Simulation summary

| Compound | Space group | Case | Method | Remark | Dipolar hyperfine parameter T for ⁶¹Ni (A∥ = A_iso + 2T) [MHz] |
|---|---|---|---|---|---|
| monoclinic HfO2 | P21/c | Ni on Hf's site, charge 0, spin 1, about C1 symmetry, nucleus: Ni with 6 O at 1.86 to 2.18 Å, part of the defect and with the most spin | HSE06 | transition-metal guests' couplings missed their lab check; the ground state is unsure; the orbital term is left out, and may be large | -33.9 |
| 4H-SiC | - | Ni-on-Si substitution, 4H polytype, charge -2, spin 1, on the hexagonal site of Si, about C3v symmetry, nucleus: Ni with 4 C at 2.01 to 2.03 Å, part of the defect and with the most spin | HSE06 | transition-metal guests' couplings missed their lab check; the orbital term is left out, and may be large | 18.0 |
| α-GaN | - | Ni-on-Ga substitution, charge -1, spin 1, about C1 symmetry, nucleus: Ni with 4 N at 2.01 to 2.03 Å, part of the defect and with the most spin | r²SCAN on HSE06 geometries | transition-metal guests' couplings missed their lab check; the orbital term is left out, and may be large | 11.2 |
| bixbyite In2O3 | Ia-3 | Ni-on-In substitution, charge -1, spin 1, on the In site with 6 O at a mean 2.18 Å, about S6 symmetry, nucleus: Ni with 6 O at 2.15 Å, part of the defect and with the most spin | DD-PBE0 on HSE06 geometries | transition-metal guests' couplings missed their lab check; the orbital term is left out, and may be large | 6.91 |
| diamond cubic Si | Fd-3m | substitutional Ni dopant, charge -1, spin 1/2, about Cs symmetry, nucleus: Ni with 4 Si at 2.23 to 2.27 Å, part of the defect and with the most spin | r²SCAN on HSE06 geometries | transition-metal guests' couplings missed their lab check; not the lowest state that a search found; the ground state is unsure; the orbital term is left out, and may be large | 27.6 |